Calculated properties

1. hafnium zirconate (HfZrO<sub>4</sub>) (Pc), H<sub>i</sub>-Y<sub>Hf</sub>, polar orthorhombic phase, Hf and Zr in alternate (001) planes, charge +1, spin 1/2, about C1 symmetry, nucleus: Zr with 7 O at 2.06 to 2.24 Å, 2.16 Å from the atom with the most spin: r²SCAN on HSE06 geometries (remark: the isotropic part is numerically unsure by about 3 MHz; the isotropic part lacks core polarization; in a test radical the isotropic part was over 25% off the all-electron value) isotropic component of the ⁹¹Zr hyperfine tensor 11.0 MHz
2. monoclinic zirconium oxide (P2<sub>1</sub>/c), N<sub>O</sub>-Al<sub>Zr</sub>, charge +1, spin 1/2, on the O site with 3 Zr at a mean 2.09 Å, about C1 symmetry, nucleus: Zr with 7 O at 2.01 to 2.36 Å, 3.28 Å from the atom with the most spin: PBEsol on HSE06 geometries (remark: this charge is never the stable one; the isotropic part is numerically unsure by about 3 MHz; the isotropic part lacks core polarization) isotropic component of the ⁹¹Zr hyperfine tensor -9.57 MHz